Relaxed structures from a DFT study of interstitial Ni at the Ga core of the perfect 60° dislocation in GaAs (F-43m)

They can include metastable forms and reference structures, such as a clean host or a free molecule. Learned potentials proposed many of the starting structures, and made any amorphous part.

The defect in the dipole's cell (As288Ga288Ni, charge -1, net moment 1 μB), relaxed in r2SCAN:
577
Lattice="18.9511 -19.7375 -0.8986 22.6495 19.7375 0.508 0 0 16.0337" pbc="T T T"
As 24.895 -0.41 -0.211
As 23.027 -3.696 0.011
Ga 18.335 -2.883 -0.004
Ga 25.337 -2.856 0.018
Ga 23.185 -6.162 0.138
As 16.1 -3.759 0.083
As 20.649 -16.859 0.203
Ga 23.027 -16.025 0.202
As 23.191 -13.557 0.232
Ga 25.555 -12.761 0.248
As 25.61 -10.269 0.227
Ga 20.928 -9.45 0.219
As 20.878 -6.988 0.16
As 27.966 -6.904 0.202
Ga 16.265 -6.201 0.22
As 30.36 -3.396 0.176
Ga 16.125 -16.032 0.263
As 16.277 -13.581 0.324
Ga 18.579 -12.741 0.262
As 18.624 -10.285 0.264
Ga 27.956 -9.425 0.266
Ga 30.31 -5.956 0.263
Ga 14.065 -9.492 0.383
As 14.011 -7.068 0.387
Ga 11.646 -3.024 0.413
As 11.14 -0.649 0.384
As 11.783 -10.301 0.51
Ga 32.943 -2.675 0.452
Ga 9.475 -6.375 0.618
As 40.453 -0.437 0.641
As 33.692 -0.255 0.569
Ga 30.85 0.797 0.603
As 7.162 -7.056 0.723
As 9.472 -3.992 0.742
Ga 36.056 0.446 0.659
As 36.473 2.878 0.832
Ga 5.173 -2.859 0.872
Ga 1.214 0.441 1.035
Ga 32.139 3.955 0.959
Ga 34.437 7.028 0.958
As 5.713 -0.442 1.069
Ga 8.137 0.328 1.064
As 8.822 2.743 1.135
As 32.127 6.345 1.061
As 29.913 3.066 1.196
As 11.314 6.006 1.247
Ga 27.559 7.078 1.24
Ga 29.814 10.273 1.162
Ga 11.356 3.453 1.262
Ga 13.649 6.931 1.323
As 13.656 9.454 1.27
As 27.519 9.497 1.258
Ga 16.002 10.278 1.342
Ga 22.974 10.28 1.349
As 16.067 12.766 1.34
Ga 25.332 13.589 1.337
Ga 25.457 3.732 1.422
As 18.403 6.153 1.405
As 25.313 6.181 1.352
Ga 20.71 6.981 1.402
As 20.668 9.443 1.372
As 23.028 12.737 1.376
Ga 18.429 13.559 1.388
As 18.637 16.02 1.441
As 25.505 16.042 1.415
As 14.445 -0.547 1.542
As 16.25 2.835 1.46
As 23.213 2.862 1.506
Ga 18.553 3.686 1.49
Ga 21.009 16.865 1.455
As 21.364 -0.441 1.739
Ga 16.673 0.384 1.666
Ga 23.622 0.422 1.723
As 28.367 -0.317 1.834
As 19.519 -3.719 2.021
Ga 21.794 -2.882 1.983
As 26.613 -3.643 2.066
Ga 14.932 -2.934 2.069
Ga 28.961 -2.747 2.113
Ga 19.541 -16.024 2.218
Ga 22.04 -12.733 2.237
As 22.094 -10.267 2.225
Ga 24.424 -9.448 2.22
As 17.419 -7.019 2.225
As 24.393 -6.971 2.158
Ga 19.697 -6.174 2.156
Ga 26.721 -6.123 2.183
As 17.21 -16.881 2.253
As 19.711 -13.565 2.258
Ga 15.175 -12.741 2.344
As 29.12 -10.308 2.29
Ga 17.479 -9.466 2.273
As 31.478 -6.865 2.3
As 15.196 -10.304 2.372
Ga 12.869 -6.274 2.409
Ga 33.859 -6.104 2.435
As 12.75 -3.86 2.395
Ga 10.634 -9.534 2.536
As 34.044 -3.618 2.473
As 10.612 -7.134 2.594
Ga 36.483 -2.858 2.555
As 37.059 -0.442 2.669
Ga 39.408 0.417 2.668
Ga 32.885 0.677 2.657
Ga 6.075 -6.212 2.751
Ga 8.462 -3.099 2.788
As 6.16 -3.78 2.852
Ga 35.449 3.767 2.863
As 35.534 6.195 2.941
As 2.279 -0.414 3.041
As 33.144 3.083 2.969
As 9.049 -0.731 3.092
Ga 4.654 0.435 3.072
Ga 30.397 0.441 3.07
As 5.207 2.864 3.103
Ga 7.653 3.621 3.134
Ga 30.979 7.094 3.086
As 30.96 9.5 3.143
Ga 28.769 3.866 3.218
As 7.761 6.115 3.158
As 28.703 6.285 3.215
Ga 10.139 6.898 3.23
As 12.666 2.705 3.305
As 24.112 9.454 3.345
Ga 12.488 10.337 3.253
Ga 26.393 10.306 3.278
As 26.425 12.742 3.325
Ga 13.145 0.232 3.424
As 26.593 2.882 3.428
Ga 14.986 3.638 3.421
As 14.876 6.125 3.351
As 21.881 6.158 3.411
Ga 17.205 6.969 3.395
Ga 24.162 7.003 3.359
As 17.179 9.447 3.356
Ga 19.509 10.265 3.376
As 19.573 12.73 3.392
Ga 21.903 13.565 3.39
Ga 24.437 16.891 3.436
As 19.763 2.857 3.519
Ga 22.039 3.7 3.495
As 22.103 16.023 3.454
As 17.899 -0.447 3.716
Ga 20.161 0.409 3.708
Ga 26.995 0.444 3.746
As 24.768 -0.447 3.779
As 23.007 -3.718 4.017
Ga 18.335 -2.883 4.004
Ga 25.311 -2.874 4.023
Ga 23.176 -6.178 4.146
As 16.099 -3.759 4.091
As 20.649 -16.859 4.216
Ga 23.027 -16.026 4.213
As 23.19 -13.558 4.241
As 25.609 -10.27 4.235
Ga 20.924 -9.457 4.227
As 20.869 -6.998 4.168
As 27.963 -6.907 4.212
Ga 16.265 -6.2 4.229
As 30.355 -3.402 4.193
Ga 16.123 -16.041 4.271
As 16.275 -13.587 4.332
Ga 25.554 -12.762 4.257
Ga 18.577 -12.746 4.271
As 18.62 -10.291 4.272
Ga 27.955 -9.427 4.275
Ga 30.307 -5.963 4.277
Ga 14.065 -9.49 4.391
As 14.01 -7.066 4.395
Ga 11.646 -3.025 4.42
As 11.139 -0.649 4.39
As 11.781 -10.299 4.517
Ga 32.935 -2.721 4.48
Ga 9.474 -6.378 4.626
As 7.162 -7.059 4.73
As 9.472 -3.994 4.749
As 40.453 -0.438 4.676
As 33.644 -0.333 4.718
Ga 36.01 0.423 4.684
As 36.468 2.859 4.843
Ga 5.173 -2.86 4.883
Ga 32.112 3.954 5.029
Ga 34.436 7.03 4.965
As 5.711 -0.442 5.081
Ga 8.136 0.328 5.074
Ga 1.214 0.441 5.057
As 8.822 2.743 5.144
As 32.123 6.347 5.066
As 29.862 3.152 5.224
Ga 27.561 7.065 5.242
Ga 29.813 10.269 5.17
Ga 11.357 3.452 5.271
As 11.314 6.006 5.255
Ga 13.65 6.93 5.331
As 13.656 9.453 5.278
As 27.52 9.488 5.262
Ga 16.002 10.281 5.349
Ga 25.332 13.59 5.346
Ga 25.443 3.732 5.416
As 18.403 6.153 5.413
As 25.309 6.18 5.359
Ga 20.711 6.981 5.41
As 20.668 9.443 5.382
Ga 22.974 10.28 5.357
As 23.028 12.737 5.385
As 16.064 12.77 5.35
Ga 18.427 13.559 5.4
As 25.505 16.042 5.426
As 14.446 -0.547 5.55
As 16.25 2.834 5.469
As 23.203 2.857 5.517
Ga 18.553 3.686 5.499
As 18.632 16.02 5.462
Ga 21.006 16.865 5.471
Ga 30.292 0.774 5.558
Ga 16.674 0.384 5.673
As 21.346 -0.445 5.762
As 28.199 -0.349 5.817
Ga 23.6 0.416 5.752
As 19.514 -3.723 6.031
Ga 21.789 -2.886 5.992
As 26.594 -3.66 6.068
Ga 14.932 -2.934 6.078
Ga 28.928 -2.734 6.11
Ga 19.534 -16.027 6.228
Ga 22.036 -12.738 6.246
As 22.09 -10.273 6.234
Ga 24.419 -9.455 6.23
As 17.416 -7.022 6.233
As 24.384 -6.982 6.166
Ga 19.694 -6.178 6.165
Ga 26.709 -6.134 6.191
As 17.2 -16.886 6.265
As 19.707 -13.568 6.268
As 29.117 -10.313 6.298
Ga 17.476 -9.469 6.282
As 31.476 -6.878 6.31
Ga 15.168 -12.746 6.35
As 15.193 -10.308 6.38
Ga 12.869 -6.273 6.417
As 12.75 -3.859 6.404
Ga 10.637 -9.532 6.545
Ga 33.856 -6.116 6.454
As 34.023 -3.637 6.507
As 10.613 -7.132 6.603
Ga 36.46 -2.864 6.573
As 37.004 -0.44 6.706
Ga 39.373 0.415 6.691
Ga 32.465 0.686 6.654
Ga 6.077 -6.217 6.761
Ga 8.465 -3.1 6.796
As 6.163 -3.783 6.859
Ga 35.432 3.76 6.863
As 35.527 6.189 6.946
As 33.146 3.032 6.977
As 9.054 -0.732 7.099
As 2.276 -0.415 7.059
Ga 4.653 0.434 7.085
As 5.205 2.863 7.114
Ga 7.652 3.62 7.144
Ga 30.987 7.101 7.098
Ga 28.734 3.92 7.224
As 7.759 6.113 7.167
As 28.699 6.326 7.247
Ga 10.138 6.895 7.239
As 30.963 9.506 7.153
As 12.668 2.705 7.314
Ga 12.486 10.329 7.261
Ga 26.394 10.302 7.283
As 26.427 12.738 7.331
Ga 13.149 0.233 7.433
As 26.573 2.921 7.444
Ga 14.988 3.638 7.43
As 14.877 6.125 7.359
As 21.879 6.158 7.42
Ga 17.205 6.97 7.403
Ga 24.161 7.002 7.367
As 17.177 9.449 7.365
As 24.113 9.452 7.353
Ga 19.509 10.265 7.386
As 19.572 12.73 7.403
Ga 21.902 13.564 7.399
Ga 24.435 16.89 7.446
As 19.76 2.856 7.53
Ga 22.036 3.702 7.504
As 22.101 16.022 7.467
As 17.889 -0.45 7.729
Ga 20.147 0.408 7.724
Ga 27.013 0.507 7.746
As 24.797 -0.43 7.801
As 23.009 -3.712 8.027
Ga 18.333 -2.885 8.013
Ga 25.313 -2.865 8.027
As 16.098 -3.76 8.1
As 20.64 -16.862 8.227
Ga 23.021 -16.028 8.222
As 25.605 -10.275 8.244
Ga 20.922 -9.458 8.236
As 20.869 -6.997 8.177
As 27.955 -6.918 8.218
Ga 16.264 -6.202 8.238
Ga 23.176 -6.174 8.154
As 30.327 -3.427 8.185
Ga 16.106 -16.048 8.28
As 16.267 -13.592 8.34
As 23.186 -13.561 8.251
Ga 25.551 -12.766 8.266
Ga 18.57 -12.749 8.279
As 18.618 -10.292 8.281
Ga 27.951 -9.434 8.283
Ga 30.296 -5.976 8.28
Ga 14.064 -9.492 8.4
As 14.01 -7.068 8.404
Ga 11.648 -3.025 8.43
As 11.143 -0.649 8.399
As 11.782 -10.302 8.525
Ga 32.871 -2.721 8.493
Ga 9.476 -6.377 8.636
As 7.165 -7.06 8.742
As 40.423 -0.437 8.695
As 33.438 -0.296 8.673
Ga 35.866 0.435 8.685
As 9.474 -3.993 8.758
As 36.444 2.856 8.848
Ga 5.176 -2.861 8.888
Ga 32.135 3.945 9.015
Ga 34.438 7.026 8.974
As 5.72 -0.444 9.086
Ga 8.142 0.327 9.08
Ga 1.196 0.439 9.07
As 32.127 6.338 9.075
As 8.824 2.743 9.152
As 29.887 3.129 9.185
Ga 29.817 10.267 9.184
Ga 11.358 3.452 9.279
As 11.314 6.005 9.263
Ga 13.65 6.929 9.34
Ga 27.553 7.089 9.265
As 13.656 9.45 9.287
As 27.517 9.505 9.279
Ga 25.434 3.743 9.441
As 18.403 6.153 9.422
As 25.307 6.19 9.374
Ga 20.711 6.98 9.42
As 20.67 9.441 9.39
Ga 16.001 10.279 9.362
Ga 22.975 10.277 9.365
As 23.03 12.734 9.392
As 16.062 12.767 9.367
Ga 18.425 13.56 9.411
Ga 25.334 13.586 9.352
As 25.51 16.037 9.431
As 16.251 2.834 9.48
As 23.199 2.861 9.529
Ga 18.554 3.686 9.511
As 18.622 16.022 9.476
Ga 20.995 16.863 9.481
As 14.446 -0.547 9.562
Ga 16.674 0.384 9.688
As 21.347 -0.444 9.772
As 28.256 -0.359 9.777
Ga 23.599 0.419 9.757
As 19.516 -3.722 10.04
Ga 21.791 -2.885 10.002
Ga 30.249 0.907 10.046
As 26.598 -3.655 10.075
Ga 14.933 -2.934 10.088
Ga 28.945 -2.767 10.124
Ga 19.519 -16.03 10.237
As 22.088 -10.273 10.243
Ga 24.418 -9.454 10.238
As 17.417 -7.021 10.242
As 24.385 -6.979 10.175
Ga 19.694 -6.177 10.174
Ga 26.712 -6.133 10.198
As 17.178 -16.89 10.277
As 19.7 -13.571 10.277
Ga 22.031 -12.739 10.255
As 29.117 -10.314 10.306
Ga 17.477 -9.469 10.29
As 31.474 -6.879 10.315
Ga 15.168 -12.744 10.36
As 15.194 -10.307 10.389
Ga 12.87 -6.275 10.427
As 12.751 -3.86 10.414
Ga 33.849 -6.102 10.464
As 34.001 -3.615 10.515
Ga 10.638 -9.535 10.555
As 10.614 -7.134 10.613
Ga 36.435 -2.851 10.578
As 36.895 -0.417 10.713
Ga 39.304 0.416 10.695
Ga 6.077 -6.212 10.768
Ga 8.465 -3.099 10.805
Ga 32.544 0.69 10.78
As 6.163 -3.78 10.868
Ga 35.443 3.764 10.88
As 33.156 3.053 10.992
As 35.53 6.192 10.958
As 9.053 -0.731 11.108
As 2.288 -0.42 11.054
Ga 4.661 0.433 11.087
As 5.207 2.863 11.12
Ga 31.001 7.084 11.115
Ga 7.654 3.62 11.151
Ga 28.761 3.913 11.205
As 7.76 6.113 11.175
As 28.708 6.319 11.247
Ga 10.138 6.894 11.247
As 30.968 9.493 11.165
As 12.667 2.705 11.323
Ga 12.486 10.329 11.269
Ga 26.391 10.311 11.299
As 26.426 12.745 11.343
Ga 13.145 0.233 11.442
As 26.598 2.911 11.442
Ga 14.986 3.638 11.439
As 14.876 6.125 11.369
As 21.88 6.159 11.432
Ga 17.205 6.968 11.412
Ga 24.159 7.007 11.381
As 17.179 9.445 11.373
As 24.111 9.456 11.364
Ga 19.51 10.262 11.393
As 19.575 12.726 11.408
Ga 21.905 13.56 11.405
Ga 24.44 16.886 11.45
As 19.765 2.858 11.544
Ga 22.041 3.702 11.521
As 22.106 16.017 11.468
As 17.9 -0.447 11.742
Ga 20.161 0.41 11.741
Ga 27.037 0.488 11.733
As 24.813 -0.433 11.797
As 23.014 -3.709 12.036
Ga 18.336 -2.883 12.024
Ga 25.321 -2.868 12.039
As 16.1 -3.759 12.11
As 20.644 -16.861 12.228
Ga 23.023 -16.027 12.226
Ga 20.922 -9.457 12.245
As 20.871 -6.996 12.186
As 27.956 -6.917 12.227
Ga 16.266 -6.201 12.247
Ga 23.178 -6.172 12.163
As 30.331 -3.435 12.2
Ga 16.092 -16.05 12.297
As 23.187 -13.56 12.257
Ga 25.552 -12.765 12.273
Ga 18.567 -12.75 12.29
As 18.617 -10.293 12.29
As 25.605 -10.274 12.252
Ga 27.951 -9.434 12.291
Ga 30.298 -5.981 12.287
As 16.262 -13.595 12.351
Ga 14.066 -9.492 12.41
As 14.011 -7.068 12.414
Ga 11.647 -3.025 12.438
As 11.141 -0.65 12.408
As 11.784 -10.303 12.536
Ga 32.86 -2.685 12.51
Ga 9.476 -6.376 12.643
As 7.164 -7.056 12.747
As 40.444 -0.441 12.658
Ga 35.801 0.441 12.747
As 9.473 -3.993 12.767
Ga 5.176 -2.86 12.897
As 33.335 -0.249 12.86
As 36.427 2.853 12.876
Ga 34.439 7.026 12.989
As 5.718 -0.443 13.094
Ga 8.141 0.328 13.089
Ga 1.209 0.439 13.055
Ga 32.164 3.913 13.065
As 32.138 6.317 13.097
As 8.824 2.743 13.16
As 29.898 3.143 13.19
Ga 29.817 10.272 13.186
Ga 11.357 3.453 13.288
As 11.314 6.006 13.272
Ga 13.65 6.93 13.349
Ga 27.561 7.079 13.269
As 13.655 9.452 13.295
As 27.521 9.499 13.284
Ga 25.463 3.742 13.445
As 18.402 6.153 13.431
As 25.313 6.188 13.379
Ga 20.709 6.981 13.429
As 20.668 9.442 13.399
Ga 16.001 10.279 13.366
Ga 22.973 10.279 13.376
As 23.03 12.736 13.402
As 16.065 12.766 13.366
Ga 18.428 13.559 13.411
Ga 25.333 13.59 13.364
As 25.509 16.04 13.44
As 16.249 2.835 13.487
As 23.223 2.861 13.54
Ga 18.552 3.686 13.519
As 18.629 16.021 13.462
Ga 21.003 16.861 13.478
As 14.443 -0.547 13.568
As 28.316 -0.348 13.746
Ga 16.67 0.385 13.693
As 21.381 -0.436 13.786
Ga 23.646 0.423 13.776
Ga 30.377 0.882 13.902
As 19.522 -3.718 14.049
Ga 21.798 -2.88 14.012
As 26.608 -3.649 14.087
Ga 14.932 -2.933 14.095
Ga 28.953 -2.756 14.132
Ga 19.534 -16.025 14.241
Ga 24.422 -9.45 14.247
As 24.39 -6.974 14.183
Ga 19.696 -6.175 14.182
Ga 26.717 -6.127 14.208
As 17.201 -16.884 14.277
As 19.708 -13.566 14.284
Ga 22.037 -12.735 14.262
As 22.092 -10.269 14.251
As 29.119 -10.31 14.315
Ga 17.473 -9.473 14.299
As 17.417 -7.023 14.251
As 31.478 -6.872 14.325
Ga 15.153 -12.762 14.371
As 15.188 -10.319 14.398
Ga 12.871 -6.271 14.435
As 12.751 -3.858 14.422
Ga 33.859 -6.108 14.464
As 34.032 -3.626 14.494
Ga 10.641 -9.528 14.562
As 10.615 -7.129 14.621
Ga 36.471 -2.86 14.576
As 37.024 -0.437 14.656
Ga 39.386 0.417 14.669
Ga 6.076 -6.213 14.776
Ga 8.464 -3.099 14.813
As 6.162 -3.781 14.877
Ni 32.421 0.577 14.866
Ga 35.363 3.719 14.899
As 33.104 2.877 15.02
As 35.51 6.16 14.971
As 9.052 -0.731 15.117
As 2.281 -0.415 15.058
Ga 4.656 0.435 15.094
As 5.206 2.864 15.127
Ga 31.001 7.109 15.112
Ga 7.653 3.621 15.159
Ga 28.813 3.92 15.25
As 7.76 6.114 15.183
As 30.968 9.512 15.168
As 12.666 2.705 15.331
As 28.718 6.325 15.254
Ga 10.139 6.897 15.255
Ga 12.487 10.334 15.279
Ga 26.392 10.307 15.304
Ga 14.985 3.638 15.447
As 14.876 6.126 15.377
As 21.88 6.158 15.437
Ga 17.204 6.969 15.42
Ga 24.161 7.002 15.387
As 17.178 9.447 15.38
As 24.112 9.453 15.372
Ga 19.509 10.265 15.401
As 19.574 12.729 15.414
As 26.426 12.742 15.351
Ga 21.903 13.564 15.413
Ga 13.145 0.233 15.45
As 19.765 2.858 15.546
As 26.631 2.937 15.456
Ga 22.042 3.702 15.522
As 22.104 16.022 15.474
Ga 24.438 16.89 15.458
As 17.895 -0.448 15.742
Ga 20.154 0.409 15.736
Ga 27.137 0.532 15.727
